{"compound": "Ga₂AlPAs₂", "space_group": "Cm, no. 8", "system": "Se at the As position (SeAs), 1 in every 10 substituted", "method": "DFT (r2SCAN)", "substitutional energy [eV]": 0.76}
{"compound": "tungsten aluminum oxide (WAlO₄)", "space_group": "C2/m, no. 12", "system": "Ta at the Al position (TaAl), 1 in every 6 substituted", "method": "DFT (LDA)", "remark": "doubtful: it includes the strain energy of another functional's geometry", "substitutional energy [eV]": 1.78}
{"compound": "La₈Ge₅Te", "space_group": "I4̄, no. 82", "system": "Pb at the Ge position (PbGe) (site 1 of 2), 1 in every 10 substituted", "method": "MACE-MPA-0 (machine-learned potential)", "substitutional energy [eV]": 0.66}
{"compound": "pyrite-type GeN₂", "system": "Te at the Ge position (TeGe), 1 in every 8 substituted", "method": "DFT (r2SCAN)", "substitutional energy [eV]": 5.52}